{"compound": "C49 zirconium disilicide", "system": "(001) surface plane, 7.3 Å film", "method": "DFT (PBEsol)", "surface energy per unit area [J/m²]": 1.75}
{"compound": "rock salt barium selenide", "system": "(001) surface plane, 9.9 Å film", "method": "PBE+rVV10L", "remark": "doubtful: it includes the strain energy of another functional's geometry", "surface energy per unit area [J/m²]": 0.38}
{"compound": "CoNbO₄", "space_group": "C2/m, No. 12", "system": "(100) surface plane, 5.8 Å film", "method": "PET-MAD-S 1.6 (machine-learned potential)", "surface energy per unit area [J/m²]": 1.01}
{"compound": "MgZn2-type Be₂Cr", "system": "(101̄0) surface plane, 7.3 Å film", "method": "MACE-MPA-0 (machine-learned potential)", "surface energy per unit area [J/m²]": 2.73}
{"compound": "LaFeSi", "space_group": "P4/nmm", "system": "(100) surface, 16.2 Å film", "method": "DFT (PBEsol)", "remark": "doubtful", "surface energy per unit area [J/m²]": 1.57}
{"compound": "RuIrSi₄", "space_group": "R3̄m, No. 166", "system": "(112̄0) surface plane, 3.8 Å film", "method": "DFT (PBEsol)", "surface energy per unit area [J/m²]": 1.55}
{"compound": "SrSnP", "space_group": "P4/nmm, No. 129", "system": "(100) surface plane, 6.5 Å film", "method": "PET-MAD-S 1.6 (machine-learned potential)", "surface energy per unit area [J/m²]": 0.77}
{"compound": "TiMoCu2", "space_group": "Pmn21", "system": "(100) surface, 6.6 Å film", "method": "EAM (force field)", "surface energy per unit area [J/m²]": 1.41}
{"compound": "zinc blende aluminum arsenide", "space_group": "F4̄3m, No. 216", "system": "(110) surface plane, 6.1 Å film", "method": "DFT-LDA", "remark": "doubtful: it includes the strain energy of another functional's geometry", "surface energy per unit area [J/m²]": 0.94}
{"compound": "Ti3Sn", "space_group": "Cmcm", "system": "(001) surface, 9.5 Å film", "method": "PET-OMAD-S (machine-learned potential)", "surface energy per unit area [J/m²]": 1.65}
{"compound": "ScAl₂P₃", "space_group": "P6̄m2, No. 187", "system": "(112̄0) surface plane, 3.6 Å film", "method": "PET-OMAD-S (machine-learned potential)", "surface energy per unit area [J/m²]": 0.75}
{"compound": "LiBe₂PbGe", "space_group": "P4/nmm, No. 129", "system": "(100) surface plane, 3.9 Å film", "method": "DFT (PBEsol)", "remark": "doubtful: it includes the strain energy of another functional's geometry", "surface energy per unit area [J/m²]": 0.59}
{"compound": "GaAlSb₂", "space_group": "R3m, No. 160", "system": "(112̄0) surface plane, 8.7 Å film", "method": "PBE+D3(BJ)", "remark": "doubtful: it includes the strain energy of another functional's geometry", "surface energy per unit area [J/m²]": 0.70}
{"compound": "silicon diselenide", "space_group": "I4̄2d, No. 122", "system": "(110) surface plane, 6.0 Å film", "method": "PET-OMat-S (machine-learned potential)", "surface energy per unit area [J/m²]": 0.44}
{"compound": "Cd₅HgSe₃Te₃", "space_group": "Cm, No. 8", "system": "(010) surface plane, 6.7 Å film", "method": "PET-OMat-S+D3(BJ) (machine-learned potential)", "surface energy per unit area [J/m²]": 0.40}
{"compound": "Hf₂ZrC₃", "space_group": "Immm, No. 71", "system": "(001) surface plane, 9.8 Å film", "method": "DFT (PBE)", "remark": "doubtful: it includes the strain energy of another functional's geometry", "surface energy per unit area [J/m²]": 3.73}
{"compound": "NiCuAl", "space_group": "Imm2, No. 44", "system": "(010) surface plane, 9.8 Å film", "method": "DFT (PBE)", "surface energy per unit area [J/m²]": 1.82}
{"compound": "PbGeSSe", "space_group": "Pmn2₁, No. 31", "system": "(100) surface plane, 6.0 Å film", "method": "revPBE", "remark": "doubtful: it includes the strain energy of another functional's geometry", "surface energy per unit area [J/m²]": 0.25}
{"compound": "hexagonal zinc telluride", "space_group": "P6₃mc, No. 186", "system": "(101̄0) surface plane, 3.8 Å film", "method": "RPBE+D3", "remark": "doubtful: it includes the strain energy of another functional's geometry", "surface energy per unit area [J/m²]": 0.31, "experimental value": "ZnTe (F-43m): surface energy = 0.56 J/m² ((110) face, fracture energy, fracture experiments)"}
{"compound": "TiGeSi", "space_group": "C2/c, No. 15", "system": "(010) surface plane, 12.5 Å film", "method": "DFT (PBE)", "remark": "doubtful: it includes the strain energy of another functional's geometry", "surface energy per unit area [J/m²]": 1.40}
{"compound": "Ga₄AlP₅", "space_group": "Imm2, No. 44", "system": "(100) surface plane, 7.8 Å film", "method": "DFT (r2SCAN)", "surface energy per unit area [J/m²]": 0.94}
{"compound": "ZrTiNbN₃", "space_group": "Imm2, No. 44", "system": "(010) surface plane, 6.6 Å film", "method": "DFT (PBEsol)", "surface energy per unit area [J/m²]": 1.52}
{"compound": "PtNiSi₂", "space_group": "Pmn2₁, No. 31", "system": "(100) surface plane, 14.0 Å film", "method": "DFT (r2SCAN)", "remark": "doubtful: it includes the strain energy of another functional's geometry", "surface energy per unit area [J/m²]": 1.74}
{"compound": "B20 cobalt monogermanide", "space_group": "P2₁3, No. 198", "system": "(001) surface plane, 7.0 Å film", "method": "DFT (PBE)", "surface energy per unit area [J/m²]": 1.29}